First-principles data

## TiSb₂ (titanium antimonide), (101)-oriented film, about 11 Å thick, with lead in place of the outermost antimony
DFT (PBEsol) results
work function: 4.0 eV